Simulation summary

- trigonal ordered In0.5Ga0.5Se [P-3m1], two-dimensional structure, 2 layers thick: r2SCAN+D4 ionization potential 5.76 eV
- rhombohedral antimony trisulfide [R-3m], two-dimensional structure, 3 layers thick: r2SCAN+D3(BJ) ionization potential 5.70 eV
- monoclinic ordered GaAs0.6Sb0.4 [Cm], (010) face, d_slab = 6.3 Å: SCAN ionization potential 5.00 eV
- orthorhombic silver selenide [Cmcm], (100) face, d_slab = 9.2 Å: PBEsol ionization potential 5.51 eV
- ordered ZrSTe0.5Se0.5, two-dimensional structure: PBE ionization potential 5.01 eV
- orthorhombic aluminum niobate [Pnc2], (010) face, d_slab = 11.5 Å: r²SCAN ionization potential 7.59 eV
- Al2PAs [P3m1], (11-20) surface, 6.0 Å film: HSE06@PBE ionization potential 6.00 eV
- triclinic MnSb2F12 [P-1], two-dimensional structure, 1-layer: rVV10 ionization potential 7.94 eV
- rock-salt lead selenide, (001) face, d_slab = 6.1 Å: HSE06@PBE ionization potential 4.60 eV
- ScAlN2 [P4/mmm], (110) surface, 10.7 Å film: LDA ionization potential 3.92 eV
- tetragonal silica [I-4], (110) face, d_slab = 18.8 Å: PBE ionization potential 8.08 eV [experimental value: SiO2 (amorphous): ionisation energy 9.4 eV]
- w-BN [P63mc], (11-20) surface, 12.8 Å film: r²SCAN ionization potential 6.91 eV
- rhombohedral bismuth, (11-20) face, d_slab = 6.8 Å: PBEsol ionization potential 4.48 eV
- rhombohedral Sb2Se2Te [R3m], two-dimensional structure, 2 layers thick: LDA (remark: doubtful) ionization potential 5.46 eV
- trigonal ordered MgS0.75Te0.25 [P3m1], (11-20) face, d_slab = 4.2 Å: PBEsol ionization potential 5.83 eV
- rock-salt silver chloride [Fm-3m], (001) face, d_slab = 10.9 Å: PBE0@PBE ionization potential 6.97 eV [experimental value: AgCl (Fm-3m): ionisation energy 7.55 eV (UPS)]
- monoclinic ordered Hf0.5Zr0.5S2 [C2/m], two-dimensional structure, 2 layers thick: LDA ionization potential 6.52 eV
- rock-salt MgS [Fm-3m], (001) surface, 12.9 Å film: WC ionization potential 5.50 eV
- hexagonal InAlO3 [P6_3/mmc], (10-10) face, d_slab = 8.5 Å: PBEsol ionization potential 5.81 eV
- Sr2HfZrO6 [I4/m], (100) surface, 8.6 Å film: HSE06 ionization potential 6.84 eV
- WSTe, two-dimensional structure: HSE06@PBE (remark: doubtful) ionization potential 4.59 eV
- monoclinic ordered Sc0.25In0.5Al0.25N [Cm], (010) face, d_slab = 6.8 Å: PBEsol ionization potential 5.01 eV
- hexagonal NaBaBi [P-62m], (10-10) face, d_slab = 22.3 Å: PBEsol ionization potential 2.72 eV
- CuPt-type In0.5Al0.5P, (11-20) face, d_slab = 8.0 Å: PBEsol ionization potential 5.55 eV
- rhombohedral WSeTe [R3m], two-dimensional structure, 4 layers thick: PBE+rVV10L (remark: doubtful: the smearing may have much effect on the result) ionization potential 3.28 eV
- trigonal SrCa2F6 [P-3m1], (10-10) face, d_slab = 13.6 Å: PW91 ionization potential 6.75 eV
- monoclinic ordered Sn0.5Ge0.5SSe [Pm], two-dimensional structure, 2 layers thick: r2SCAN+rVV10 (remark: doubtful) ionization potential 5.97 eV
- InGaPSb [R3m], (11-20) surface, 8.5 Å film: LDA ionization potential 5.08 eV
- MgCdZn2S4 [Cm], (010) surface, 5.9 Å film: PBEsol ionization potential 6.15 eV
- monoclinic ordered WS1.5Se0.5 [Pm], two-dimensional structure, 3 layers thick: vdW-DF-cx (remark: doubtful) ionization potential 5.40 eV
- molybdomenite (lead selenite), (001) face, d_slab = 19.2 Å: PBE ionization potential 5.74 eV
- orthorhombic InGaAlAs3 [Imm2], (010) face, d_slab = 4.1 Å: PBEsol ionization potential 5.23 eV